First-principles data

RPBE//rev-vdW-DF2 predicts that the bond-breaking step that turns adsorbed SiClI₂ into adsorbed SiClI plus iodine adatom on Co/Si-terminated CoSi₂(110) (remark: the saddle has no imaginary mode on a rigid slab) has an activation barrier from the adsorbed reactant of 0.06 eV.

r2SCAN+rVV10 gives the etch step (*Ge)GeCl3 + Cl(g) → *Ge• + GeCl4(g) (Cl• breaking the last Ge-Ge back bond; once the site has reacted with 2 HCl) on Ge(111) with one H bonded to every outermost Ge atom (cell area 1.25 nm²) (remark: this method missed its lab check on barriers; a barrierless path may exist; its electronic state is in doubt; semilocal DFT tends to lower or remove radicals' barriers) a reverse barrier (from the adsorbed products) of 2.22 eV and an overall barrier (largest rise from any state to a later one, desorption included) of 0.37 eV.

optB88-vdW on rev-vdW-DF2 geometries gives an ordered monolayer of the sulfonic acid C4H10O3S (R-SO3H → RSO3* + H*, R = butyl, H* on a surface anion) on bare hex-La₂O₃(0001) (3.74 molecules/nm², 2 per cell) (remark: not checked against measurements; includes a rearrangement of the surface) a reaction energy per molecule (from the uncoated surface and the gas, negative if favourable) of -3.08 eV.

binary-encounter-Bethe (BEB) theory on Hartree-Fock orbitals with an ωB97M-V threshold predicts that gaseous SbS2 (name: antimony disulfide) (remark: this method missed its lab check; its ionization threshold is unsure) has a peak total electron-impact ionization cross section of 12.0 Å².

r2SCAN on HSE06 geometries predicts that tantalum on the aluminum site in wurtzite AlN (charge +1, spin 1/2, about Cs symmetry, nucleus: Ta with 5 N at 1.96 to 2.78 Å, part of the defect and with the most spin) has a net spin on the atom (in its Voronoi cell) of 0.662 electrons.

PBEsol predicts that a CuInP₂S₆-type monolayer of CuGaP₂Se₆ (up-polarized, optimized from a polar initial structure) (remark: not checked against measurements; another form is lower than the polar one) has a valence band maximum relative to the vacuum above of -5.344 eV and a conduction band minimum relative to the vacuum above of -4.416 eV.

HSE06 ΔSCF on r2SCAN+rVV10 geometries predicts that an F atom (bonded to Al of the surface) of reacted CF2 (split into CF (on Al and O) and F (on Al)) on amorphous Al₂O₃ surface with F at an areal density of 7.2 atoms/nm² (adsorbed at a surface density of 0.90 × 10¹⁴ per cm²) (remark: its lab check passed, but had no case like this; one small patch, and a learned potential made the glass; the surface is metastable, as it has a lower form; other products may be lower) has a core-level F 1s binding energy (from the vacuum level of the adsorbate-free surface, calibrated to one measured line) of 691.51 eV.

r2SCAN+rVV10 predicts that the reaction Zr-O + NH3 → Zr-NH2 + H-O of one molecule with one Zr-O bond in amorphous phase of Zr₂Al₂O₇ (mean from a sample of 3 typical bonds) (remark: barely checked against measurements; a learned potential made the glass; probably about 0.2 eV too low, to judge by coupled cluster on molecules; the search is unsure in glasses with a metal; at some sites the attacked bond doesn't fully break; at some sites it includes a lasting rearrangement of the glass) has a transition-state energy (relative to the free gas and the empty glass) of 3.49 eV.